DFT results

Crystal, Space group, System, Theory, Result, measured
Sn3Pt2S7Se3, P3m1, -, v2-sregTM, directionally averaged hole effective mass (harmonic mean) 2.138 mₑ, -
trigonal Pt3 S4 Se6 V2, P3m1, +1.5% biaxial strain in the (0001) plane, rev-vdW-DF2, electronic DOS in a window of about ±0.4 eV centered on the Fermi energy 0.503 states/eV per atom; degree of spin polarisation around E_F 66.81 %; largest on-site spin moment 1.398 μB; ΔE vs. the undeformed cell 3.435 meV atom⁻¹; mean in-plane stress (negative in compression) 1.762 GPa, -
hexagonal Ga1 Mg2, P-62c, at 8 GPa, PBEsol, density 3.789 g/cm^3; ⟨d_NN⟩ 2.725 angstrom; longest Ga–neighbour distance in the first coordination sphere 2.861 angstrom; relative volume change -12.14 %, "Ga1 Mg2 (P-62c) at ambient pressure: density = 3.25 g/cm³ (single crystal, X-ray density)"
tetragonal Fe2 Se4 Sr1, I4/m, "+2.4% biaxial strain in the (001) plane, other dimensions held", v2-sregTM, net spin moment 0.75 μB per atom, -